First-principles data

Within RPBE, the Σ59 (7-13)[11-2] symmetric tilt grain boundary in CsCl-type RuAl (remark: not checked against measurements; may depend on the cell's size) is found to have a grain boundary energy of 1.557 J/m².
Within RPA, the Σ5 (210)[001] symmetric tilt grain boundary in rock-salt MgO (remark: not checked against measurements; a coarse k-mesh) is found to have a grain boundary energy of 1.612 J/m².